First-principles data

TiVSi4 [P6422], temperature: 1600 by PET-MAD, by classical dynamics → linear thermal expansivity α averaged over 300–1600 K in MD with a foundation potential 13.8 ppm/K